Calculated properties

crystal & space group & theory & result \\
\hline
F$_{7}$Rb$_{3}$Si & P4/mbm & r2SCAN & electron DOS mass m$_{de}$ 0.50 m₀; effective density of states for electrons at T = 300 K 8.9e+18 per cm³; gap to the next-higher conduction band 1.96 eV; effective mass of holes 4.7 m₀; valence band DOS mass 20 m₀; effective density of states in the valence band at 300 K 2.2e+21 per cm³ \\
cubic CaO$_{3}$Ti & Pm$\bar{3}$m & r2SCAN & electron DOS mass m$_{de}$ 2.2 m₀; effective density of states for electrons at T = 300 K 8e+19 per cm³; gap to the next-higher conduction band 0.00 eV; effective mass of holes 1.8 m₀; valence band DOS mass 5.0 m₀; effective density of states in the valence band at 300 K 2.8e+20 per cm³ \\
CuNiO$_{6}$Pt$_{2}$ & Cmmm & r²SCAN+U & electron DOS mass m$_{de}$ 4.2 m₀; effective density of states for electrons at T = 300 K 2.2e+20 per cm³; energy of the next same-spin conduction band above the lowest conduction band 1.03 eV; effective mass of holes 2.0 m₀; valence band DOS mass 2.8 m₀; effective density of states in the valence band at 300 K 1.2e+20 per cm³ \\
ClPSe$_{2}$Sr$_{4}$ & I4/mmm & r²SCAN+rVV10 & electron DOS mass m$_{de}$ 0.70 m₀; effective density of states for electrons at T = 300 K 1.5e+19 per cm³; gap to the next-higher conduction band 0.00 eV; effective mass of holes 0.71 m₀; valence band DOS mass 1.2 m₀; effective density of states in the valence band at 300 K 3.3e+19 per cm³ \\